When Al2GaNAs2 (space group P3m1, trigonal) is calculated with PET-OMat-S (machine-learned potential) (remark: without LO-TO splitting), the highest Γ-point phonon frequency is 662 cm^-1.